DFT results

rev-vdW-DF2 run on bilayer of MoSSe (Se-Mo-S from the bottom) on MoSe2 midway between AbA BaB and AbA CbC stacking, stacking order: bottom → top, anions: uppercase, in-plane lattices: strained to match (remark: not checked against measurements; sensitive to the choice of valence shells) finished: total energy minus that of the AbA BaB stacking sequence = 26.30 meV per unit cell, vertical distance between the nearest atomic planes of adjacent layers = 3.331 Å